DFT results

DFT (r2SCAN) run on 1L-GeS in the SnS-type phase, nonpolar phase at the polar phase's lattice constants, under +1% biaxial strain (remark: not checked against measurements) finished: E_tot w.r.t. the polar form = 1049.65 meV per 4-atom cell
r2SCAN+rVV10 run on 1L-GeSe in the SnS-type phase, at -1% biaxial strain, in a form with the polar displacement turned along the zigzag axis, on the polar form's lattice (remark: not checked against measurements; the gap closes away from the polar form, so it's sensitive to the k-mesh) finished: E_tot w.r.t. the polar form = 498.95 meV per 4-atom cell
r2SCAN+rVV10 run on an SnS-type monolayer of SnS, at -2% strain along the armchair axis with the other axis held, in a form with the polar displacement turned along the zigzag axis, on the polar form's lattice (remark: not checked against measurements) finished: E_tot w.r.t. the polar form = 72.10 meV per 4-atom cell
DFT (r2SCAN) run on 1L-SnTe in the SnS-type phase, at +2% biaxial strain, in a form with the polar displacement turned along the zigzag axis, on the polar form's lattice (remark: not checked against measurements) finished: E_tot w.r.t. the polar form = 50.98 meV per 4-atom cell
HSE06 on r2SCAN+rVV10 geometries run on 1L-SnSe in the SnS-type phase, nonpolar phase at the polar phase's lattice constants, under -4% biaxial strain (remark: not checked against measurements) finished: E_tot w.r.t. the polar form = 21.21 meV per 4-atom cell